Calculated properties

InGaZnO₄ (space group R3m) doped with 1.4×10²¹ cm⁻³ Hf on 11.1% of the Ga sites, crystalline, separate Ga and Zn layers, periodic dopants (q = 0), undoped r2SCAN cell, w/o SOC / HSE06 on r2SCAN geometries (remark: not checked against measurements) / Fermi energy measured from the bottom of the conduction band 1.333 eV
ZnO (P63mc) with Sc on 2.78% of the Zn sites (1.2×10²¹ cm⁻³), periodic array of neutral dopants, at the undoped r2SCAN lattice, no spin-orbit coupling / LAK on r2SCAN geometries (remark: not checked against measurements) / penetration of the Fermi level into the rigid conduction band of the undoped host filled with as many electrons 1.181 eV / rigid-band density of states at the Fermi level of the undoped host at the same electron concentration 2e+21 per eV per cm³